Calculated properties

Au3Ag4(100) slab (space group No. 12), film thickness 12.3 Å | optB86b-vdW (remark: doubtful) | DOS within ~0.2 eV of E_F: 0.262 states/eV per atom
Hf2SnSiO8 (space group Imm2) | r2SCAN meta-GGA | mean bond length at the Hf site for 6-fold coordination: 2.068 Å
Rh2B(001) slab (space group No. 58), film thickness 9.4 Å | rev-vdW-DF2 | vacuum work function: 5.31 eV
RhCo3Pt (space group R3m), (11-20) surface, 6.5 Å film | DFT (PBEsol) | vacuum work function: 4.73 eV
Ru3PtNi2 (space group Pmma), (100) surface, 5.6 Å film | DFT (PBEsol) | E_surf: 2.80 J/m^2
WRh2Cu (space group I4/mmm) | MS1 (remark: doubtful: it includes the strain energy of another functional's geometry) | formation energy per atom: -0.17 eV per atom
Nb3Mo3CoAl (space group No. 146), Au_Co defect, 1 out of 4 | rev-vdW-DF2 | DOS within ~0.4 eV of E_F: 1.084 states/eV per atom | spin polarization near the Fermi level: -0.31 % | net spin magnetisation per cell: 5.145 μ_B | largest local spin magnetic moment μ_spin: 0.978 μ_B
In4GaP2As3 (space group No. 1), V_As (q = 0) defect (site 3 of 3), 30-atom supercell, elemental reference states | PET-OMat-S (machine-learned potential) | formation enthalpy: 2.17 eV
GeSiC (space group Cm) | BEEF-vdW | calculated energy band gap: 0.00 eV
Fe7Ni2 (space group No. 164), Al_Ni defect, 1 out of 8 | DFT (PBEsol) | unit-cell parameter a: 3.986 Å | c: 7.288 Å | ⟨d⟩ from the doped site to its 8 NNs: 2.476 Å | volumetric strain based on volume per atom: 0.197 %
InAl3P2As2(11-20) slab (space group No. 160), film thickness 8.0 Å | rev-vdW-DF2 (remark: doubtful: it includes the strain energy of another functional's geometry) | E_surf: 0.86 J/m^2
La2GaTe (space group No. 166) | r2SCAN meta-GGA | formation energy per atom: -1.19 eV per atom
Sc2BiTe (space group No. 160), Bi_Sc (q = 0) defect (site 2 of 2), 28-atom supercell, elemental reference states | MACE-MPA-0 (machine-learned potential) | formation enthalpy: 2.76 eV
MgHg5SeTe5 (space group No. 8) | HSE06 hybrid DFT | formation energy per atom: -0.42 eV per atom
Sr3Cr2O8 (space group R-3m), neutral O vacancy (2-fold site), 26-atom cell | r2SCAN meta-GGA | avg. 1NN radial relaxation around the defect (+ outward, − inward): 0.114 Å | max. displacement of host atoms: 0.114 Å
MoPt2SiGe2 (space group Pmc21), (010) surface, 9.3 Å film | r2SCAN meta-GGA | vacuum work function: 4.33 eV
Sn4GeSi3 (space group No. 38), V_Sn (q = 0) defect (next to 2 Si and 2 Sn), 32-atom supercell, elemental reference states | HSE06 hybrid DFT (remark: doubtful: it includes the strain energy of another functional's geometry) | formation enthalpy: 3.14 eV
WCoPt2(100) slab (space group No. 139), film thickness 5.7 Å | r2SCAN meta-GGA | vacuum work function: 5.20 eV
In2Ga2P3As (space group P3m1), (11-20) surface, 8.0 Å film | r²SCAN+D3(BJ) | EA: 3.68 eV
Ti6VRh5(010) slab (space group No. 65), film thickness 6.4 Å | DFT (PBEsol) | vacuum work function: 4.46 eV
BiSF (space group No. 156), freestanding sheet, 3 monolayers | mBEEF | calculated energy band gap: 0.34 eV
TiFeIrGa (space group F-43m), (110) surface, 10.5 Å film | DFT-LDA | net spin moment: 0.17 μB/atom
CdHgSSe (space group No. 156), I_S defect (next to 4 Cd), 1 out of 9 | DFT-LDA (remark: doubtful: it includes the strain energy of another functional's geometry) | ΔE_sub: 0.59 eV
Ag3SnSe3 (space group No. 148), Ga_Sn defect, 1 out of 4 | HISS (remark: doubtful: the cells may differ in a second way, such as a distortion that only some of them made, so their differences needn't come from the stated change) | DOS within ~0.4 eV of E_F: 0.147 states/eV per atom